DFT results

Q: What does HSE06 give for Ac2ZnTiO6 [P4mm]?
A: The calculated Eg is 3.63 eV.

Task: estimate the r2SCAN result for CsCaH2F [P4/mmm].
Answer: effective mass of electrons 0.48 m₀

Task: estimate the r2SCAN result for CrFePd4 [P4/mmm].
Answer: (ρλ)_max (worst transport axis) 36.4 ×10⁻¹⁶ Ω m²

Task: estimate the r2SCAN result for Ba2NH [R-3m].
Answer: me* (DOS) 2.0 m₀, effective density of states for electrons at T = 300 K 6.9e+19 cm^-3, energy distance from the lowest conduction band to the next 1.14 eV, valence-band hole effective mass 1.3 m₀, valence-band density-of-states effective mass 6.3 m₀ and effective density of states at the valence band edge at 300 K 3.9e+20 cm^-3

Task: estimate the r2SCAN result for Sc6BiAs2P3 [C2/m].
Answer: nearest-neighbour bond length d(Sc–P) 2.60 Å, nearest-neighbour bond length d(Sc–As) 2.73 Å and nearest-neighbour bond length d(Sc–Bi) 2.88 Å

Q: What does r2SCAN give for Ti4ZnC2 [Cmcm]?
A: The average interband dielectric loss factor ε″ over the 800–2500 nm band is 28.

Task: estimate the r²SCAN+U+rVV10 result for Rb3Mn2Br5Cl2 [I4/mmm].
Answer: spacing between the uppermost valence band and the next one of like spin 0.00 eV

Task: estimate the r2SCAN result for NaMg3Si4O11F [C2].
Answer: average QTAIM charge of Na 0.90 e, average QTAIM charge of Mg 1.77 e, average QTAIM charge of Si 3.33 e, average QTAIM charge of O -1.69 e and average QTAIM charge of F -0.91 e